Task: estimate the SCAN+rVV10 result for TlGaSSe (P6<sub>3</sub>mc) ((0001) plane strained biaxially by +1.2%).
Answer: volume 26.0 Å³/atom

Task: estimate the MACE-MPA-0 (machine-learned potential) result for MgPb<sub>2</sub>SSe<sub>2</sub> (P-3m1).
Answer: volume 26.1 Å³/atom

Task: estimate the optB88-vdW result for Ba2CaH6 (Fm-3m).
Answer: volume 16.9 Å³/atom

Task: estimate the r2SCAN+rVV10 result for FrLiS (Cmcm).
Answer: volume 35.4 Å³/atom

Q: What does SevenNet-l3i5 (machine-learned potential) give for Ti<sub>2</sub>V<sub>2</sub>NiZn (I-4m2) (remark: doubtful: it relaxed to a cell whose proportions differ from the given one's by over 8%)?
A: The volume is 14.3 Å³/atom.

Q: What does r2SCAN give for KLi<sub>2</sub>Bi (Pmmn)?
A: The volume is 29.1 Å³/atom.

Q: What does HSE06 give for Ag<sub>3</sub>H<sub>2</sub>F (I4/mmm)?
A: The volume is 13.8 Å³/atom.

Q: What does r2SCAN+D3(BJ) give for Nb2AlC (R-3m) (-1.5% biaxial strain in the (0001) plane)?
A: The volume is 14.3 Å³/atom.

Task: estimate the HSE06 result for ordered Ta<sub>0.75</sub>Nb<sub>0.25</sub>W (P4/mmm).
Answer: volume 16.7 Å³/atom

Task: estimate the LDA result for Tl3In2Cl2Br3 (Cm) (-2.4% biaxial strain in the (001) plane).
Answer: volume 31.4 Å³/atom

Task: estimate the optPBE-vdW result for Ni3CuAl4 (P4/mmm).
Answer: volume 12.5 Å³/atom

Q: What does r2SCAN+SOC give for CsLiTe (Pnma)?
A: The volume is 40.2 Å³/atom.